Formula, Space group, Case, Method, Remark, ΔE_f [eV]
tetragonal Al1 Sn2 Y1, "P4/mmm, tetragonal", "neutral aluminum self-interstitial, 32-atom cell, chemical potentials of the pure elements", DFT-LDA, doubtful, 1.5
rhombohedral Ge1 Si7, "R3m, rhombohedral", "neutral silicon on the germanium site (site 1 of 2), 48-site supercell, μ_Ge at the Ge-rich limit", r2SCAN meta-GGA, -, -0.1
monoclinic Al4 In4 P5 Sb3, "Pm, monoclinic", "neutral vacant aluminum site (site 1 of 4), 64-atom cell, chemical potentials of the pure elements", r2SCAN meta-GGA, doubtful, 3.4
triclinic Cs1 Mn1 Te2, "P-1, triclinic", "neutral vacant tellurium site (8-fold site), 32-atom cell, chemical potentials of the pure elements", N12, doubtful: it includes the strain energy of another functional's geometry, 1.0